Computed values

## BaIrO3 (barium iridate) in C2/c, #15, (110) face
DFT-r2SCAN results
specific surface energy: 0.84 J/m2

## silver copper tin telluride (AgCuSnTe3) in P2_1/m, #11, element: Sn
r2SCAN+rVV10 results
¹¹⁹Sn IS range over all sites: 0.00 mm/s
¹¹⁹Sn Mössbauer quadrupole splitting ΔEQ: 0.21 mm/s

## Ca-Mg-In compound Ca2MgIn8 in P4/mmm, #123, (113) face
DFT-r2SCAN results
non-dissociative H2 adsorption energy with the r2SCAN functional: -0.09 eV

## Cu3K2Ge5O14 in P-1, #2
r2SCAN+U results
formation energy from the elements: -1.69 eV/atom